At the rev-vdW-DF2 level, atomic H adsorbed on Co/Si-terminated CoSi(100) precovered with 5.1 I per nm² (1.17 nm² cell) (remark: the search may have missed a lower arrangement of the layer) shows a shortest H–Co bond length between adsorbate and surface of 1.62 angstrom.
At the rev-vdW-DF2 level, H adsorbed on the Al/Co-terminated (110) surface of CoAl with 3.3 preadsorbed I atoms per nm² (simulation cell of 0.91 nm² in the surface plane) shows a shortest H–Co bond length between adsorbate and surface of 1.70 angstrom.